* Sc3Zr4Pd4 (I4/mmm): DFT-r2SCAN shear modulus μ 34 GPa, Young's modulus (Y) 93 GPa
* LiAg3O4 (P-43n): DFT-r2SCAN shear modulus μ 22 GPa, Young's modulus (Y) 63 GPa
* Fe4BeAs2 (I4/mcm): DFT-r2SCAN shear modulus μ 68 GPa, Young's modulus (Y) 171 GPa
* AlIrTe4 (P2/m): r2SCAN+D4 shear modulus μ 26 GPa, Young's modulus (Y) 68 GPa
* Tm2Rh3Ge (R-3m): DFT-r2SCAN shear modulus μ 60 GPa, Young's modulus (Y) 159 GPa
* Zr4Ni3Ge (Pm): DFT-PBEsol shear modulus μ 43 GPa, Young's modulus (Y) 118 GPa
* Mg2Cr8Ir4Pd9Ag (P4/mmm): DFT-r2SCAN shear modulus μ 83 GPa, Young's modulus (Y) 213 GPa
* ZnBe2O3 (Cmc21): DFT-r2SCAN shear modulus μ 110 GPa, Young's modulus (Y) 279 GPa
* TiSn4Ge3O12 (P-1): DFT-r2SCAN shear modulus μ 26 GPa, Young's modulus (Y) 62 GPa
* WSi2P4 (R3m): DFT-r2SCAN shear modulus μ 30 GPa, Young's modulus (Y) 73 GPa
* BeInSiN3 (Cc): DFT-r2SCAN shear modulus μ 120 GPa, Young's modulus (Y) 298 GPa
* γ-BiB3O6 (P21/c): r2SCAN+rVV10 shear modulus μ 72 GPa, Young's modulus (Y) 170 GPa
* LaAl3 (P63/mmc): DFT-r2SCAN shear modulus μ 39 GPa, Young's modulus (Y) 100 GPa
* BeZn3 (P63/mmc): r2SCAN+rVV10 shear modulus μ 45 GPa, Young's modulus (Y) 117 GPa
* BaCu2GeSe2S2 (P3121): DFT-r2SCAN shear modulus μ 29 GPa, Young's modulus (Y) 73 GPa
* ScTiTaOs4Al (P4/mmm): DFT-r2SCAN shear modulus μ 126 GPa, Young's modulus (Y) 324 GPa
* orthorhombic Bi2Se3: r2SCAN+rVV10 shear modulus μ 14 GPa, Young's modulus (Y) 37 GPa; vs expt.: Bi2Se3 (R-3m): Young's modulus = 70 GPa (film, on c-plane sapphire, approximate, Berkovich nanoindentation)
* EuMg3(BF4)8 (P-1): r2SCAN+rVV10 shear modulus μ 18 GPa, Young's modulus (Y) 43 GPa
* RhSn (P213): DFT-r2SCAN shear modulus μ 62 GPa, Young's modulus (Y) 165 GPa
* TiVB2C (R-3m): DFT-r2SCAN shear modulus μ 234 GPa, Young's modulus (Y) 546 GPa
* Zn5Sn3P6Te2 (I-43m): DFT-r2SCAN shear modulus μ 38 GPa, Young's modulus (Y) 96 GPa
* YBiTe3 (R-3): r2SCAN+rVV10 shear modulus μ 15 GPa, Young's modulus (Y) 41 GPa
* SrO2 (C2/c): DFT-r2SCAN shear modulus μ 31 GPa, Young's modulus (Y) 82 GPa
* Sr4MnTiO8 (Cmmm): r2SCAN+U shear modulus μ 84 GPa, Young's modulus (Y) 210 GPa
* Ba3Al12S20 (P21): DFT-r2SCAN shear modulus μ 20 GPa, Young's modulus (Y) 51 GPa
* MgNi18In4SnN6 (C2/m): DFT-r2SCAN shear modulus μ 72 GPa, Young's modulus (Y) 192 GPa
* cubic CoGe: DFT-PBEsol shear modulus μ 88 GPa, Young's modulus (Y) 227 GPa
* MgHf3N4 (I4/mmm): DFT-r2SCAN shear modulus μ 189 GPa, Young's modulus (Y) 455 GPa
* Ru5ZnAl7 (P4/nmm): DFT-r2SCAN shear modulus μ 111 GPa, Young's modulus (Y) 277 GPa
* PtTi7O16 (P-42m): DFT-r2SCAN shear modulus μ 63 GPa, Young's modulus (Y) 171 GPa
* MnTi2O4 (Fd-3m): DFT-r2SCAN shear modulus μ 46 GPa, Young's modulus (Y) 127 GPa
* KNaBa7Al12O24Te (Pm): DFT-r2SCAN shear modulus μ 42 GPa, Young's modulus (Y) 108 GPa